* FrNiPdF5 in Imma, no. 74: r2SCAN+U electron m* (∥ c) 1.8 m_0, electron effective mass along b 3.0 m_0
* RbZrVF7 in Cmcm, no. 63: r2SCAN+U electron effective mass along b 39 m_0, electron m* (∥ c) 43 m_0